At the LAK on r2SCAN geometries level, a Ga atom (bonded to 4 O at 1.83 to 1.88 Å) in amorphous Ga-Zn oxide (Ga:Zn = 5:1) (defect-free, quenched sample 5) (remark: such values missed their lab check; a learned potential made the glass) shows a ⁷¹Ga C_Q of -7.5 MHz.
According to HSE06 on r2SCAN geometries, a Ga atom (bonded to 4 O; 3.05 Å from the defect) at interstitial H (charge +1; as a hydroxyl; nearest metals Zn at 2.3 Å, Zn at 2.3 Å, Ga at 2.4 Å, Zn at 2.5 Å and Ga at 3.0 Å) in amorphous gallium-zinc oxide (1:1 Ga:Zn) (remark: such values missed their lab check; a learned potential made the glass) has a ⁷¹Ga C_Q of -9.9 MHz.
At the r2SCAN with semicore states level, a Ga atom (bonded to 5 O at 1.84 to 2.08 Å) in amorphous In-Ga-Zn oxide (In:Ga:Zn = 1:3:2) (defect-free, quenched sample 6) (remark: such values missed their lab check; a learned potential made the glass) shows a ⁷¹Ga C_Q of -21.5 MHz.
According to r2SCAN with semicore states, a Ga atom (bonded to 5 O at 1.87 to 2.10 Å) in amorphous indium-gallium oxide (2:1 In:Ga) (pristine, quenched model 4) (remark: such values missed their lab check; a learned potential made the glass) has a ⁷¹Ga C_Q of 11.6 MHz.